{"formula": "bcc-Mo asymmetric 52.2° Σ75 (3 -4 0)/(2 -11 10) grain boundary with O impurities", "case": "most stable arrangement found, 2.69 solute atoms per nm²", "xc": "PBEsol + Landauer transport", "remark": "the same calculation in r2SCAN missed its lab check on pure metals' clean boundaries; the solute changed the boundary's structure", "specific resistance added to the clean boundary's [fΩ m²]": 0.090, "specific resistance [fΩ m²]": 0.996, "mean electron reflection probability (incident from the (3 -4 0) grain) [%]": 55.1, "mean electron reflection probability (incident from the (2 -11 10) grain) [%]": 54.4, "Landauer conductance per area [×10¹⁵ S/m²]": 0.5498}
{"formula": "interstitial C at the (110) twin boundary in MnP-type NiSi", "case": "2.94 solute atoms per nm²", "xc": "r2SCAN + Landauer transport", "remark": "this method missed its lab check on pure metals' clean boundaries", "specific resistance added to the clean boundary's [fΩ m²]": 1.19, "specific resistance [fΩ m²]": 2.36, "mean electron reflection probability [%]": 58.8, "Landauer conductance per area [×10¹⁵ S/m²]": 0.2493}
{"formula": "interstitial F at the Σ3 (112)[1-10] symmetric tilt grain boundary in CsCl-type NiAl", "case": "4.98 solute atoms per nm²", "xc": "r2SCAN + Landauer transport", "remark": "this method missed its lab check on pure metals' clean boundaries; the solute changed the boundary's structure; may not be converged", "specific resistance added to the clean boundary's [fΩ m²]": 0.76, "specific resistance [fΩ m²]": 1.05, "mean electron reflection probability [%]": 52.4, "Landauer conductance per area [×10¹⁵ S/m²]": 0.4987}
{"formula": "Ta at the (21-31) twin boundary in hcp Ru", "case": "substituting for Ru, 3.21 solute atoms per nm²", "xc": "PBEsol + Landauer transport", "remark": "the same calculation in r2SCAN missed its lab check on pure metals' clean boundaries; may not be converged", "specific resistance added to the clean boundary's [fΩ m²]": 0.111, "specific resistance [fΩ m²]": 0.878, "mean electron reflection probability [%]": 56.9, "Landauer conductance per area [×10¹⁵ S/m²]": 0.6485}